Computed values

the aqueous cleavage of the Al-N bond of Al(OH)F(H2O)-NHAl(OH)2(H2O) (a cluster model of AlN) by OH⁻ (3 further explicit waters, etchant at 1 mol/L, hydrolysis) was studied in LC-ωPBE-D3(BJ)/SMD//B3LYP-D4 (remark: this method missed its lab check; the metal has fewer neighbors than in many solids, so may react far more easily than its film; the metal may hold too few waters; ωB97M-V's barriers on metals are below measured ones; forms with a further bridge, which can be much lower, were left out), where its Gibbs energy barrier at 25 °C (largest rise from the reactants or any minimum reached first) equals 50.4 kJ/mol and its log10 of the Eyring rate per bond in s⁻¹ (25 °C, 1 mol/L of etchant) equals 4.0.
acidic hydrolytic cleavage of the Ge-Ge linkage in the Ge cluster model GeH(OH)₂-GeH₃ with aqueous H₃O⁺ (3 further explicit waters, etchant at 1 mol/L, direct path with no adduct) was studied in r2SCAN-D4/SMD//B3LYP-D4 (remark: this method missed its lab check; probably too high, as the hydronium must stay beside the bond; ωB97M-V's barriers for Ge and SiGe are far above those from measured etch rates), where its Gibbs energy barrier at 25 °C (largest rise from the reactants or any minimum reached first) equals 181.2 kJ/mol and its log10 of the Eyring rate per bond in s⁻¹ (25 °C, 1 mol/L of etchant) equals -19.0.
Within ωB97M-V/C-PCM//B3LYP-D4, the aqueous cleavage of the Al-As bond of Al(OH)2(H2O)-AsH2 (a cluster model of AlAs) by water (3 further explicit waters, in pure water, an alternative to the lowest path found, hydrolysis) (remark: this method missed its lab check; the metal has fewer neighbors than in many solids, so may react far more easily than its film; the metal may hold too few waters; ωB97M-V's barriers on metals are below measured ones) is found to have a Gibbs energy barrier at 25 °C (largest rise from the reactants or any minimum reached first) of 63.2 kJ/mol.
the aqueous cleavage of the Si-O bond of Si(OH)F2-OSi(OH)3 (a cluster model of SiO2) by OH⁻ with N(CH3)4⁺ (3 further explicit waters, etchant at 1 mol/L, its parts already together, associative path) was studied in r2SCAN-D4/SMD//B3LYP-D4 (remark: this method missed its lab check), where its Gibbs energy barrier at 25 °C (largest rise from the reactants or any minimum reached first) equals 64.9 kJ/mol and its log10 of the Eyring rate per bond in s⁻¹ (25 °C, 1 mol/L of preassociated etchant) equals 1.4.
Within PBE0-D3(BJ)/SMD//B3LYP-D4, the breaking of the silicon-silicon bond in SiF₃-SiH₂SiH₃ (a molecular model of silicon) by the HF₂⁻ ion in water (3 further explicit waters, etchant at 1 mol/L, associative path) (remark: this method missed its lab check) is found to have a Gibbs energy barrier at 25 °C (largest rise from the reactants or any minimum reached first) of 60.0 kJ/mol and a log10 of the Eyring rate per bond in s⁻¹ (25 °C, 1 mol/L of etchant) of 2.3.
the aqueous cleavage of the Si-N bond of Si(OSiH3)(NH2)2-NHSiH3 (a cluster model of silicon oxynitride) by HF2⁻ with NH4⁺ (3 further explicit waters, etchant at 1 mol/L, its parts already together, associative path) was studied in PBE0-D3(BJ)/SMD//B3LYP-D4 (remark: this method missed its lab check; probably overstates the barrier, as another protonated group would leave first; another path, with a much lower barrier, may be taken instead; ωB97M-V's Si-N barriers are far below those from measured etch rates), where its Gibbs energy barrier at 25 °C (largest rise from the reactants or any minimum reached first) equals 57.8 kJ/mol and its log10 of the Eyring rate per bond in s⁻¹ (25 °C, 1 mol/L of preassociated etchant) equals 2.7.
the aqueous cleavage of the Si-N bond of Si(NH2)2F-N(SiH3)2 (a cluster model of silicon nitride) by water (helped by NH3) (3 further explicit waters, etchant at 1 mol/L, associative path) was studied in PBE0-D3(BJ)/SMD//B3LYP-D4 (remark: this method missed its lab check; probably overstates the barrier, as another protonated group would leave first; ωB97M-V's Si-N barriers are far below those from measured etch rates), where its Gibbs energy barrier at 25 °C (largest rise from the reactants or any minimum reached first) equals 71.5 kJ/mol and its log10 of the Eyring rate per bond in s⁻¹ (25 °C, 1 mol/L of etchant) equals 0.3.
Within PBE0-D3(BJ)/SMD//B3LYP-D4, the aqueous cleavage of the Si-Si bond of SiH3-SiH3 (a cluster model of silicon) by OH⁻ (2 further explicit waters, etchant at 1 mol/L, associative path) (remark: this method missed its lab check) is found to have a Gibbs energy barrier at 25 °C (largest rise from the reactants or any minimum reached first) of 40.5 kJ/mol and a log10 of the Eyring rate per bond in s⁻¹ (25 °C, 1 mol/L of etchant) of 5.7.
Within LC-ωPBE-D3(BJ)/SMD//B3LYP-D4, the aqueous cleavage of the Ti-N bond of Ti(OOH)(OH)2-NHTi(OH)3 (a cluster model of titanium nitride in peroxide) by acid hydrolysis with H3O⁺ (3 further explicit waters, etchant at 1 mol/L, hydrolysis) (remark: this method missed its lab check; the metal has fewer neighbors than in many solids, so may react far more easily than its film; the metal may hold too few waters; ωB97M-V's barriers on metals are below measured ones; forms with a further bridge, which can be much lower, were left out) is found to have a Gibbs energy barrier at 25 °C (largest rise from the reactants or any minimum reached first) of 32.0 kJ/mol and a log10 of the Eyring rate per bond in s⁻¹ (25 °C, 1 mol/L of etchant) of 7.2.
the aqueous cleavage of the Zn-O bond of Zn(OH)(H2O)2-OZn(OH)(H2O)2 (a cluster model of an oxide of In, Ga, Zn or Sn, such as IGZO or ITO) by acid hydrolysis with H3O⁺ (3 further explicit waters, etchant at 1 mol/L, hydrolysis) was studied in ωB97M-V/C-PCM//B3LYP-D4 (remark: this method missed its lab check; the metal has fewer neighbors than in many solids, so may react far more easily than its film; the metal may hold too few waters; ωB97M-V's barriers on metals are below measured ones; forms with a further bridge, which can be much lower, were left out), where its Gibbs energy barrier at 25 °C (largest rise from the reactants or any minimum reached first) equals 33.4 kJ/mol and its log10 of the Eyring rate per bond in s⁻¹ (25 °C, 1 mol/L of etchant) equals 6.9.
Within ωB97M-V/C-PCM//B3LYP-D4, Zr–O bond cleavage in Zr(OH)F₂-OZr(OH)₃ (a cluster model of ZrO₂) by HF in aqueous solution (3 further explicit waters, etchant at 1 mol/L, a path on which the metal first binds the new group) (remark: this method missed its lab check; the metal has fewer neighbors than in many solids, so may react far more easily than its film; the metal may hold too few waters; ωB97M-V's barriers on metals are below measured ones; forms with a further bridge, which can be much lower, were left out) is found to have a Gibbs energy barrier at 25 °C (largest rise from the reactants or any minimum reached first) of 65.0 kJ/mol and a log10 of the Eyring rate per bond in s⁻¹ (25 °C, 1 mol/L of etchant) of 1.4.
the aqueous cleavage of the Si-O bond of Si(OH)2F-OH by HF with H3PO4 (3 further explicit waters, etchant at 1 mol/L, its parts already together, associative path) was studied in PBE0-D3(BJ)/SMD//B3LYP-D4 (remark: this method missed its lab check), where its Gibbs energy barrier at 25 °C (largest rise from the reactants or any minimum reached first) equals 41.2 kJ/mol and its log10 of the Eyring rate per bond in s⁻¹ (25 °C, 1 mol/L of preassociated etchant) equals 5.6.